## Fe3IrPt6 (space group P21/m)
DFT-r2SCAN results
density of states at the Fermi level: 0.72 per eV per atom

## Chevrel LiMo6S8
DFT-r2SCAN results
density of states at the Fermi level: 0.52 per eV per atom

## Ti6Pd5Sn (space group Immm)
DFT-r2SCAN results
density of states at the Fermi level: 0.85 per eV per atom

## TlS (space group R-3m)
r2SCAN+rVV10 results
density of states at the Fermi level: 0.066 per eV per atom

## Ba6P2SBr2 (space group C2/m)
r2SCAN+rVV10 results
density of states at the Fermi level: 0.43 per eV per atom

## V6IrGa (space group Pm-3)
DFT-r2SCAN results
density of states at the Fermi level: 0.93 per eV per atom

## Ti6VSb2 (space group P-62m)
DFT-r2SCAN results
density of states at the Fermi level: 0.79 per eV per atom

## ScCu2Au8 (space group C2/m)
DFT-r2SCAN results
density of states at the Fermi level: 0.28 per eV per atom

## Hf2RuPt5 (space group Pbam)
DFT-r2SCAN results
density of states at the Fermi level: 0.56 per eV per atom

## Ba2Zn3Ga4Al (space group P-4m2)
DFT-r2SCAN results
density of states at the Fermi level: 0.34 per eV per atom

## La2Ru2In (space group C2/c)
DFT-r2SCAN results
density of states at the Fermi level: 0.42 per eV per atom

## Co3Pt (space group I4/mmm)
DFT-r2SCAN results
density of states at the Fermi level: 0.80 per eV per atom

## Nb4CoNi (space group P4/mcc)
DFT-r2SCAN results
density of states at the Fermi level: 1.03 per eV per atom

## TiVCu4In2 (space group P4/mmm)
DFT-r2SCAN results
density of states at the Fermi level: 0.46 per eV per atom

## YTaIr (space group Imma)
DFT-r2SCAN results
density of states at the Fermi level: 0.66 per eV per atom

## Mg8Pt2Zn (space group Immm)
DFT-r2SCAN results
density of states at the Fermi level: 0.34 per eV per atom